First-principles data

r²SCAN predicts that Na_i diffusion in tungsten disilicide [I4/mmm, no. 139] has a magnetic moment of Na at the transition state of 0.0 μ_B, a defect relaxation volume in the saddle-point configuration of 29.0 Å^3, a closest Na-Si contact in the saddle-point configuration of 2.29 Å and a closest Na-W contact in the saddle-point configuration of 2.49 Å.
r²SCAN predicts that Na on Si's site in Ti5Si3 [P63/mcm] has a Na magnetic moment of 0.04 μ_B, an Ω_rel of 9.1 Å^3, a closest Na-Ti contact of 2.68 Å and a closest Na-Si contact of 2.95 Å.